Calculated properties

Y6SbP2Se3 (space group P-1), point defect Br(P), 1 out of 6
functional: HSE06
DOS within ~0.4 eV of E_F: 0.294 states/eV per atom

D024 TiPd3
functional: vdW-DF-cx
DOS within ~0.4 eV of E_F: 0.527 states/eV per atom

CoAlSi (space group F-43m), neutral point defect Al(Si), simulation box of 24 atoms
functional: HSE06
DOS within ~0.4 eV of E_F: 0.471 states/eV per atom

NiGaSnSiO6 (space group R3)
functional: BLYP
DOS within ~0.4 eV of E_F: 0.317 states/eV per atom
spin polarization ratio near the Fermi energy: -44.77 %
largest on-site spin moment: 1.501 μ_B

CaPdZn11 (space group P-1), neutral point defect V(Zn) (site 6 of 7), simulation box of 26 atoms
functional: PBEsol
DOS within ~0.4 eV of E_F: 0.336 states/eV per atom

MgAu5Al (space group P4/mmm), point defect Ag(Au) (12-fold site), 1 out of 20
functional: AM05
DOS within ~0.4 eV of E_F: 0.288 states/eV per atom

LiCu3MnSe4 (space group P-43m), neutral Cu vacancy, 36-atom cell
functional: WC
DOS within ~0.4 eV of E_F: 0.531 states/eV per atom
spin polarization ratio near the Fermi energy: 64.30 %
total magnetic moment per cell: 11.02 μ_B
largest on-site spin moment: 3.219 μ_B

MoRh2Zn (space group P4/mmm), neutral point defect Zn(Mo), simulation box of 32 atoms
functional: PBEsol
DOS within ~0.4 eV of E_F: 0.577 states/eV per atom

Nb3Ir (space group Pm-3n), Ga substituting for Ir, 25% Ga
functional: TPSS
DOS within ~0.4 eV of E_F: 0.892 states/eV per atom

CaPdAuAl2 (space group Fmm2)
functional: r2SCAN
DOS within ~0.4 eV of E_F: 0.461 states/eV per atom

Ti3NbPt12 (space group P4/mmm)
functional: r2SCAN+SOC
DOS within ~0.4 eV of E_F: 0.935 states/eV per atom

Ta3TiVC5 (space group R3m), neutral C vacancy (site 4 of 5), 40-atom cell
functional: HSE06
remark: doubtful: the cells may differ in a second way, such as a distortion that only some of them made, so their differences needn't come from the stated change
DOS within ~0.4 eV of E_F: 0.269 states/eV per atom